* Rb2V4O9 [#84]: r2SCAN+U maximum spin moment within an atomic sphere 0.68 Bohr magnetons, energy by which the best altermagnetic configuration is favored over the best non-altermagnetic one -2.2 meV per magnetic atom
* Y4Mg3Au10 [#64]: DFT-r2SCAN D(EF) 0.43 per eV per atom
* Zr3Rh2AuAl3 [#189]: DFT-r2SCAN plasma energy 3.17 eV, r.m.s. Fermi speed 5.72 ×10⁵ m/s, ρ0 × λ 29.3 ×10⁻¹⁶ Ω m², lowest plasma frequency ωp 1.07 eV, ħω_p (max) 5.28 eV, product of bulk resistivity and mean free path (ρ0λ) along the optimal axis 10.8 ×10⁻¹⁶ Ω m²
* BaPt2SnBi [#11]: r2SCAN+rVV10 average Bader volume of Ba 25.5 Å³, average Bader volume of Pt 26.5 Å³, average Bader volume of Sn 20.7 Å³, average Bader volume of Bi 25.4 Å³
* LaGa2Al4 [#65]: DFT-r2SCAN EFG Vzz (La) 4.73 ×10²¹ V/m², η of the EFG at La 0.18, size of the La NMR quadrupolar coupling CQ 23.6 MHz, maximum lanthanum nuclear quadrupole resonance (NQR) frequency 5.03 MHz, EFG Vzz (Ga) 1.58 ×10²¹ V/m², η of the EFG at Ga 0.60
* Rb2BaAs2O6 [#12]: r2SCAN shifted to the HSE06 gap refractive index n along [010] at λ = 589 nm 1.72, refractive index at 589 nm for light polarized at 13° to a 1.73, refractive index n for 589 nm light polarised at 20° to the c axis 1.78
* ferrous pseudobrookite (FeTi2O5): r2SCAN+U maximum spin moment within an atomic sphere 3.40 Bohr magnetons
* C4H5O3F3 [C2]: r2SCAN+rVV10 average Bader volume of C 5.7 Å³, average Bader volume of H 4.3 Å³, average Bader volume of O 16.4 Å³, average Bader volume of F 14.7 Å³